Computed values

[band alignment in G0W0 (on r2SCAN's bands)] Pb3(BO3)2 (001) (space group No. 12): IP (G0W0) = 6.43 eV, EA (G0W0, most stable surface) = 2.06 eV
[r²SCAN] Ac4InTe3 (space group Cmmm): bulk modulus K = 46 GPa